Simulation summary

ωB97X-D3(BJ) run on the reactant complex of the gas-phase protolysis Ga(OH)2F + H2O → Ga(OH)3 + HF, singlet finished: scissile Ga–F bond distance = 1.78 Å, Mayer bond index of the Ga-F bond that the reaction cleaves = 0.92, scissile H–O bond distance = 0.97 Å, Mayer bond index of the H-O bond that the reaction cleaves = 0.95, Ga–O distance (bond formed in the reaction) = 2.09 Å, Mayer bond order for the gallium–oxygen bond established in the course of the reaction = 0.42
ωB97X-D3(BJ) run on precursor complex in the gas-phase ligand metathesis of GaF3 with SiH2I2 giving GaF2I and SiH2FI, singlet state finished: scissile Ga–F bond distance = 1.78 Å, Mayer bond index of the Ga-F bond that the reaction cleaves = 0.87, scissile Si–I bond distance = 2.48 Å, Mayer bond index of the Si-I bond that the reaction cleaves = 0.98, Ga–I distance (bond formed in the reaction) = 2.69 Å, Mayer bond order for the gallium–iodine bond established in the course of the reaction = 0.45
ωB97X-D3(BJ) run on TS for the homogeneous vapor-phase exchange of ligands that converts GaF3 and SiCl4 into GaClF2 and SiCl3F, singlet reaction channel finished: length of the breaking Ga–F bond = 1.93 Å, Mayer bond order of the breaking Ga–F bond = 0.47, length of the breaking Si–Cl bond = 2.39 Å, Mayer bond order of the breaking Si–Cl bond = 0.63, r(Ga–Cl) for the bond being formed = 2.22 Å, Mayer bond order of the developing gallium–chlorine bond = 0.73